Calculated properties

compound, symmetry, system, functional, result
Co₄PdSe₈, "I-4m2, #119", "neutral Se vacancy (4-fold site), 26-atom cell", hybrid DFT (HSE06), density of states within about 0.4 eV of the Fermi level 0.302 states/eV per atom
Ti₂Cu₃Al₃, "Pmmm, #47", "neutral antisite Cu on the Ti sublattice, 32-atom cell", DFT-PBEsol, density of states within about 0.4 eV of the Fermi level 0.670 states/eV per atom
Hf₃P, "Cmcm, #63", "neutral P vacancy, 24-atom cell", DFT (r2SCAN), density of states within about 0.4 eV of the Fermi level 0.645 states/eV per atom
U2Ir2Sn, P4/mbm, -, DFT-PBEsol, density of states within about 0.4 eV of the Fermi level 2.113 states/eV per atom; spin polarisation near the Fermi level 45.59 %; largest spin moment on one atom 0.867 μB